Calculated properties

Crystal, System, Method, Remark, Energy of reaction for ligand uptake [eV]
bare m-ZrO2(-111) surface, "reaction Zr(OiPr)2* + iPrOH(g) → Zr(OiPr)3* + H* (on O) at a top Zr atom (originally bonded to 6 O), 1.33 nm^2 surface supercell", HSE06-D3(BJ)//r²SCAN+rVV10, not checked against measurements; a state may be metastable; crowded by its periodic images, -0.63